DFT results

the gas-phase dissociative electron attachment e⁻ + GaMe2(SiH3) → GaMe(SiH3) + CH3⁻ was studied in PBE0-D3(BJ)//ωB97X-D3(BJ) (remark: not checked against measurements), where its 0 K thermochemical limit for the reaction equals 3.11 eV.